| Compound | Space group | Theory | Volume [Å³ per atom] |
|---|---|---|---|
| Y<sub>3</sub>Co<sub>6</sub>Sn<sub>5</sub> | Immm | DFT (r2SCAN) | 18.6 |